Al₄CuRh (I422), +2.4% uniaxial strain parallel to [001] by PBEsol => applied uniaxial stress (σ > 0 for tension) 3.377 GPa
Hf2ZrTiO8 (Pm), -3.6% uniaxial strain along [001], other dimensions held by PBEsol => applied uniaxial stress (σ > 0 for tension) -8.994 GPa
AuCuSn2 (P-3m1), +3.6% uniaxial strain along [0001], other dimensions held by PBEsol (remark: doubtful) => applied uniaxial stress (σ > 0 for tension) 5.310 GPa
BiSbTe₃ (P2/m), uniaxial strain ∥ [010]: +3%, transverse dimensions constant by vdW-DF-cx => applied uniaxial stress (σ > 0 for tension) 1.955 GPa
Sc₂Cu₂S₃Se (C2), -1% uniaxial strain parallel to [100] by PBEsol (remark: doubtful) => applied uniaxial stress (σ > 0 for tension) -0.280 GPa
CuBaF₄ (Cmc2₁), +1% uniaxial strain parallel to [100] by PBEsol (remark: doubtful) => applied uniaxial stress (σ > 0 for tension) 0.481 GPa
willemite-II Si3N4 (I-43d), +2.4% uniaxial strain along [111] by PBE => applied uniaxial stress (σ > 0 for tension) 11.30 GPa
CuGaW2O8 (P2), -3.6% uniaxial strain along [001] by r2SCAN => applied uniaxial stress (σ > 0 for tension) -8.363 GPa
Sn₄GeSi₇ (Cm), uniaxial strain ∥ [010]: +2%, transverse dimensions constant by GFN1-xTB (tight binding) => applied uniaxial stress (σ > 0 for tension) 1.768 GPa
ordered Ge₂.₅Si₀.₅N₄ (Pm), +2.25% uniaxial strain parallel to [010] by PBE => applied uniaxial stress (σ > 0 for tension) 7.910 GPa
Nb₄C₃Si MAX phase, -2% uniaxial strain parallel to [0001] by r2SCAN => applied uniaxial stress (σ > 0 for tension) -5.605 GPa
Sn₈PtPd (C222), +3% uniaxial strain parallel to [100] by r2SCAN => applied uniaxial stress (σ > 0 for tension) 2.492 GPa